Task: estimate the HSE06 result for a vanadium interstitial defect in silicon (net spin 4 μB at charge +1 and 5 μB at charge 0) (remark: the spin is unsure; this level is far from its measurements; such values missed their lab check).
Answer: structural relaxation energy of the q = +1 state from the atomic positions of the q = 0 state 0.03 eV, HR factor, q = +1, starting at the q = 0 geometry 1.0, ħω_eff, charge state q = +1, along the +1/0 configuration coordinate 31 meV, structural relaxation energy of the q = 0 state from the atomic positions of the q = +1 state 0.03 eV, HR factor, q = 0, starting at the q = +1 geometry 0.99 and ħω_eff, charge state q = 0, along the +1/0 configuration coordinate 31 meV

Task: estimate the transition-state theory on optB88-vdW//r2SCAN+rVV10 result for the reaction O-H* + PH2(tBu) → O-PH(tBu)* + H2 (PH2(tBu) = (tert-butyl)phosphine) on methylated amorphous SiO2 (a model of SiOCH), with 2.8 Si-CH3 and 1.4 OH per nm² (1.45 nm² cell, gas at 10 Pa) (remark: r2SCAN+rVV10 missed its lab check on sticking probabilities; one patch of a glass that a learned potential made; the slab may have a lower form; with estimated vibrations).
Answer: Arrhenius activation energy of the reaction from the adsorbed state at 250 °C 2.70 eV, base-10 logarithm of the unimolecular rate constant from the adsorbed state in s⁻¹ at 250 °C -14.8, log k$_b$ (base 10, backward reaction, s⁻¹) at 250 °C -10.1 and log10 of the reaction probability per surface collision at 250 °C -24.8